Computed values

Q: What does LC-ωPBE-D3(BJ)/SMD//B3LYP-D4 give for the cleavage of the Y–O bond of the yttrium silicate cluster model Y(OH)2(H2O)-OSi(OH)3 by HF2⁻ in water (3 further explicit waters, etchant at 1 mol/L, a path on which the metal first binds the new group) (remark: this method missed its lab check; the metal has fewer neighbors than in many solids, so may react far more easily than its film; the metal may hold too few waters; ωB97M-V's barriers on metals are below measured ones; forms with a further bridge, which can be much lower, were left out)?
A: The Δ‡G at 25 °C (greatest increase from the reactants or any preceding local minimum) is 41.4 kJ/mol and the decadic logarithm of the Eyring–Polanyi rate per bond in s⁻¹ at 25 °C with etchant at 1 mol dm⁻³ is 5.5.

Task: estimate the ωB97M-V/C-PCM//B3LYP-D4 result for the Si-Si cleavage reaction between F⁻(aq) and the Si(OH)3-SiH3 cluster model of silicon (1 further explicit water, etchant at 1 mol/L, associative path) (remark: this method missed its lab check; with so few waters the separated reactants lie too high, so the etchant seems too reactive).
Answer: Δ‡G at 25 °C (greatest increase from the reactants or any preceding local minimum) 19.7 kJ/mol and decadic logarithm of the Eyring–Polanyi rate per bond in s⁻¹ at 25 °C with etchant at 1 mol dm⁻³ 9.3

Q: What does LC-ωPBE-D3(BJ)/SMD//B3LYP-D4 give for H3PO4-promoted Si–N hydrolysis of the silicon nitride model cluster Si(NH2)F2-NHSiH3 in water (3 further explicit waters, etchant at 1 mol/L, an alternative to the lowest path found, associative path) (remark: this method missed its lab check; ωB97M-V's Si-N barriers are far below those from measured etch rates)?
A: The Δ‡G at 25 °C (greatest increase from the reactants or any preceding local minimum) is 53.6 kJ/mol.

Task: estimate the ωB97M-V/SMD//B3LYP-D4 result for the aqueous cleavage of the Si-O bond of Si(CH2SiH3)(OH)2-OSiH3 (a cluster model of a low-k film or a silane's monolayer) by HF with H3O⁺ (3 further explicit waters, etchant at 1 mol/L, its parts already together, an alternative to the lowest path found, associative path) (remark: this method missed its lab check).
Answer: Δ‡G at 25 °C (greatest increase from the reactants or any preceding local minimum) 68.7 kJ/mol

Q: What does LC-ωPBE-D3(BJ)/SMD//B3LYP-D4 give for the oxidation of the Si-Si bond in the silicon cluster model Si(SiH3)(OH)2-SiH3 by aqueous H2O2/HF (3 further explicit waters, etchant at 1 mol/L, its parts already together, multistep oxidation) (remark: this method missed its lab check)?
A: The Δ‡G at 25 °C (greatest increase from the reactants or any preceding local minimum) is 107.5 kJ/mol and the log10 k (Eyring, per bond, k in s⁻¹, 25 °C, 1 M preassociated etchant) is -6.0.

Q: What does PBE0-D3(BJ)/SMD//B3LYP-D4 give for the aqueous cleavage of the Si-N bond of SiF3-NHSiH3 (a cluster model of silicon nitride) by acetic acid (3 further explicit waters, etchant at 1 mol/L, associative path) (remark: this method missed its lab check; ωB97M-V's Si-N barriers are far below those from measured etch rates)?
A: The maximum Gibbs energy rise from the reactants or any on- or off-path minimum to a later transition state at 25 °C is 43.5 kJ/mol and the decadic logarithm of the Eyring–Polanyi rate per bond in s⁻¹ at 25 °C with etchant at 1 mol dm⁻³ is 5.2.

Q: What does ωB97M-V/SMD//B3LYP-D4 give for water attack on SiH(GeH3)F–H (molecular model of SiGe) with Si–H bond scission in the aqueous phase (3 further explicit waters, in pure water, associative path) (remark: this method missed its lab check)?
A: The Δ‡G at 25 °C (greatest increase from the reactants or any preceding local minimum) is 76.1 kJ/mol and the log10 of the reaction rate per bond in 1/s from the Eyring equation for pure water at 25 °C is -0.5.

Q: What does r²SCAN-D4/SMD//B3LYP-D4 give for the aqueous oxidation of the Si-H bond of Si-H on the dimer of a nine-atom cage cut from Si(100) and capped with H (a cluster model of silicon) by H2O2 (3 further explicit waters, etchant at 1 mol/L, multistep oxidation) (remark: this method missed its lab check)?
A: The Δ‡G at 25 °C (greatest increase from the reactants or any preceding local minimum) is 95.5 kJ/mol and the decadic logarithm of the Eyring–Polanyi rate per bond in s⁻¹ at 25 °C with etchant at 1 mol dm⁻³ is -3.9.

Task: estimate the r²SCAN-D4/SMD//B3LYP-D4 result for the aqueous cleavage of the P-O bond of PO(OH)2-OSi(OH)3 (a cluster model of phosphosilicate glass) by HF with H3O⁺ (3 further explicit waters, etchant at 1 mol/L, its parts already together, associative path) (remark: this method missed its lab check).
Answer: Δ‡G at 25 °C (greatest increase from the reactants or any preceding local minimum) 87.0 kJ/mol and log10 k (Eyring, per bond, k in s⁻¹, 25 °C, 1 M preassociated etchant) -2.5

Q: What does PBE0-D3(BJ)/SMD//B3LYP-D4 give for Si–N bond rupture upon HF attack on the silicon nitride model compound Si(OH)3-N(SiH3)2 in aqueous media (3 further explicit waters, etchant at 1 mol/L, associative path) (remark: this method missed its lab check; ωB97M-V's Si-N barriers are far below those from measured etch rates)?
A: The Δ‡G at 25 °C (greatest increase from the reactants or any preceding local minimum) is 63.1 kJ/mol and the decadic logarithm of the Eyring–Polanyi rate per bond in s⁻¹ at 25 °C with etchant at 1 mol dm⁻³ is 1.7.

Task: estimate the DLPNO-CCSD(T)/CBS//B3LYP-D4 plus ωB97M-V/SMD solvation result for the reaction in water in which HO2⁻ oxidizes the Si-H bond of SiH2(GeH3)-H (a molecular model of SiGe) (3 further explicit waters, etchant at 1 mol/L, multistep oxidation) (remark: this method missed its lab check).
Answer: Δ‡G at 25 °C (greatest increase from the reactants or any preceding local minimum) 69.2 kJ/mol and decadic logarithm of the Eyring–Polanyi rate per bond in s⁻¹ at 25 °C with etchant at 1 mol dm⁻³ 0.7

Task: estimate the LC-ωPBE-D3(BJ)/SMD//B3LYP-D4 result for the hydrolytic ring opening of the silicon nitride model cluster Si(NH2)2NH(SiH2NH) at the Si–N bond of Si(NH2)2-NH with H3PO4 assistance in aqueous solution (3 further explicit waters, etchant at 1 mol/L, a second alternative to the lowest path found, associative path) (remark: this method missed its lab check; ωB97M-V's Si-N barriers are far below those from measured etch rates).
Answer: Δ‡G at 25 °C (greatest increase from the reactants or any preceding local minimum) 34.9 kJ/mol

Task: estimate the ωB97M-V/C-PCM//B3LYP-D4 result for the aqueous cleavage of the Si-O bond of Si(OH)3-OSi(OH)3 (a cluster model of SiO2) by water (4 further explicit waters, in pure water, an alternative to the lowest path found, associative path) (remark: this method missed its lab check).
Answer: Δ‡G at 25 °C (greatest increase from the reactants or any preceding local minimum) 89.0 kJ/mol

Task: estimate the ωB97M-V/C-PCM//B3LYP-D4 result for the aqueous cleavage of the Si-O bond of Si-OH at a corner of the cube Si8O12, whose other corners bear H (a cluster model of SiO2) by HF with H3O⁺ (3 further explicit waters, etchant at 1 mol/L, its parts already together, associative path) (remark: this method missed its lab check).
Answer: Δ‡G at 25 °C (greatest increase from the reactants or any preceding local minimum) 83.8 kJ/mol and log10 k (Eyring, per bond, k in s⁻¹, 25 °C, 1 M preassociated etchant) -1.9

Task: estimate the r²SCAN-D4/SMD//B3LYP-D4 result for the aqueous Si–Ge oxidation reaction between H2O2 and the SiH(SiH3)2–GeH3 molecular cluster model of SiGe (3 further explicit waters, etchant at 1 mol/L, multistep oxidation) (remark: this method missed its lab check; ωB97M-V's barriers for Ge and SiGe are far above those from measured etch rates).
Answer: Δ‡G at 25 °C (greatest increase from the reactants or any preceding local minimum) 95.7 kJ/mol and decadic logarithm of the Eyring–Polanyi rate per bond in s⁻¹ at 25 °C with etchant at 1 mol dm⁻³ -4.0

Task: estimate the LC-ωPBE-D3(BJ)/SMD//B3LYP-D4 result for the aqueous cleavage of the Si-O bond of Si(OH)2-O in the ring Si(OH)2O(Si(OH)2O) (a cluster model of strained SiO2) by water (helped by H3PO4) (3 further explicit waters, etchant at 1 mol/L, associative path) (remark: this method missed its lab check).
Answer: Δ‡G at 25 °C (greatest increase from the reactants or any preceding local minimum) 31.3 kJ/mol and decadic logarithm of the Eyring–Polanyi rate per bond in s⁻¹ at 25 °C with etchant at 1 mol dm⁻³ 7.3

Task: estimate the ωB97M-V/C-PCM//B3LYP-D4 result for the aqueous cleavage of the Si-O bond of Si(OH)3-OSiH3 (a cluster model of SiO2) by water (3 further explicit waters, in pure water, associative path) (remark: this method missed its lab check).
Answer: Δ‡G at 25 °C (greatest increase from the reactants or any preceding local minimum) 92.6 kJ/mol and log10 of the reaction rate per bond in 1/s from the Eyring equation for pure water at 25 °C -3.4

Q: What does PBE0-D3(BJ)/SMD//B3LYP-D4 give for the aqueous cleavage of the Si-O bond of Si(OH)3-OSiH3 (a cluster model of SiO2) by HCl (3 further explicit waters, etchant at 1 mol/L, its parts already together, an alternative to the lowest path found, direct path with no adduct) (remark: this method missed its lab check)?
A: The Δ‡G at 25 °C (greatest increase from the reactants or any preceding local minimum) is 97.2 kJ/mol.

Q: What does LC-ωPBE-D3(BJ)/SMD//B3LYP-D4 give for Si–N bond cleavage in the silicon nitride cluster model SiF3-NHSiH3 by HF with H3PO4 in aqueous solution (3 further explicit waters, etchant at 1 mol/L, its parts already together, an alternative to the lowest path found, associative path) (remark: this method missed its lab check; rough, as a constrained structure stands in for a saddle; the vibrations don't confirm a saddle; ωB97M-V's Si-N barriers are far below those from measured etch rates)?
A: The Δ‡G at 25 °C (greatest increase from the reactants or any preceding local minimum) is 58.9 kJ/mol.

Task: estimate the r²SCAN-D4/SMD//B3LYP-D4 result for the aqueous reaction Si(OH)3-NH2 + F⁻ (Si–N cleavage, SiN_x cluster model) (4 further explicit waters, etchant at 1 mol/L, an alternative to the lowest path found, associative path) (remark: this method missed its lab check; ωB97M-V's Si-N barriers are far below those from measured etch rates).
Answer: Δ‡G at 25 °C (greatest increase from the reactants or any preceding local minimum) 36.7 kJ/mol

Q: What does LC-ωPBE-D3(BJ)/SMD//B3LYP-D4 give for OH⁻-mediated Si–N bond scission in the SiCN model cluster Si(NH2)3-N(CH3)2 in water (3 further explicit waters, etchant at 1 mol/L, associative path) (remark: this method missed its lab check; ωB97M-V's Si-N barriers are far below those from measured etch rates)?
A: The Δ‡G at 25 °C (greatest increase from the reactants or any preceding local minimum) is 71.8 kJ/mol and the decadic logarithm of the Eyring–Polanyi rate per bond in s⁻¹ at 25 °C with etchant at 1 mol dm⁻³ is 0.2.

Task: estimate the r²SCAN-D4/SMD//B3LYP-D4 result for Si-O bond breaking by H3PO4(aq) plus H3O⁺(aq) in SiO2 modeled as a Si(OH)2F-OSiH3 cluster (3 further explicit waters, etchant at 1 mol/L, its parts already together, an alternative to the lowest path found, associative path) (remark: this method missed its lab check).
Answer: Δ‡G at 25 °C (greatest increase from the reactants or any preceding local minimum) 56.9 kJ/mol

Task: estimate the PBE0-D3(BJ)/SMD//B3LYP-D4 result for Si–Si oxidation by HO2⁻(aq) in silicon modeled as the SiH2(OH)-SiH3 cluster (3 further explicit waters, etchant at 1 mol/L, multistep oxidation) (remark: this method missed its lab check).
Answer: Δ‡G at 25 °C (greatest increase from the reactants or any preceding local minimum) 33.9 kJ/mol and decadic logarithm of the Eyring–Polanyi rate per bond in s⁻¹ at 25 °C with etchant at 1 mol dm⁻³ 6.9

Task: estimate the ωB97M-V/SMD//B3LYP-D4 result for Si-Si scission by OH⁻(aq) (Si model cluster: SiH2(OH)-SiH(SiH3)2) (3 further explicit waters, etchant at 1 mol/L, direct path with no adduct) (remark: this method missed its lab check).
Answer: Δ‡G at 25 °C (greatest increase from the reactants or any preceding local minimum) 71.0 kJ/mol, decadic logarithm of the Eyring–Polanyi rate per bond in s⁻¹ at 25 °C with etchant at 1 mol dm⁻³ 0.4 and log10 of the dilute-limit bimolecular TST rate constant per bond in M⁻¹ s⁻¹ at 25 °C 3.2